First-principles data

[r2SCAN meta-GGA] hexagonal AlTi4N3 (aluminum titanium nitride) [P63/mmc]: TDDFT absorption depth at 30.4 nm = 11.5 nm, TDDFT absorption depth at 58.4 nm = 8.7 nm, reflectivity at 30.4 nm (TDDFT) = 1.11 %, reflectivity at 58.4 nm (TDDFT) = 10.5 %